DFT results

LAK ΔSCF on r²SCAN geometries gives an In atom (with a share of the trapped electrons; neighbours O at 2.05, 2.13, 2.26 and 2.32 Å; nearest metal In at 2.76 Å; 2.5 Å from the defect) at interstitial H (charge -1; as a hydroxyl; nearest metals In at 2.5 Å, In at 2.5 Å, In at 2.8 Å, Zn at 2.8 Å and In at 3.0 Å) in a-InGaZnO4 obtained at a quenching rate of 270 K ps⁻¹ (remark: not checked against measurements; a learned potential made the glass; metals trap two of the electrons, and in HSE06 such forms are almost never as stable as charge +1; without the cell's charged background, about 0.2 eV higher per unit of positive charge) an In 3d chemical shift in binding energy, referenced to the average of all In sites in the defect-free film of -0.44 eV.